First-principles data

HSE06 run on wurtzite AlN in P6₃mc, pair made of boron at the aluminum position and a hydrogen interstitial defect, net spin 1 μB at charge 0 and 0 μB at charge -1, in a metastable form at charge 0 (remark: one charge is never the lowest (negative U); such values missed their lab check) finished: relaxation energy (charge 0, from the geometry of charge -1) = 0.82 eV, Huang Rhys factor (charge 0, from the geometry of charge -1) = 12, effective phonon energy (charge 0, along the 0/-1 configuration coordinate) = 59 meV, relaxation energy (charge -1, from the geometry of charge 0) = 0.86 eV, Huang Rhys factor (charge -1, from the geometry of charge 0) = 12, effective phonon energy (charge -1, along the 0/-1 configuration coordinate) = 63 meV
HSE06 run on m-HfO₂, pair made of tantalum at the hafnium position and a hydrogen interstitial defect, net spin 0 μB at charge +2 and 1 μB at charge +1, in a metastable form at charge +1 (remark: one charge is never the lowest (negative U); the pair isn't bound at some charges; such values missed their lab check) finished: relaxation energy (charge +2, from the geometry of charge +1) = 0.90 eV, Huang Rhys factor (charge +2, from the geometry of charge +1) = 14, effective phonon energy (charge +2, along the +2/+1 configuration coordinate) = 56 meV, relaxation energy (charge +1, from the geometry of charge +2) = 0.85 eV, Huang Rhys factor (charge +1, from the geometry of charge +2) = 14, effective phonon energy (charge +1, along the +2/+1 configuration coordinate) = 54 meV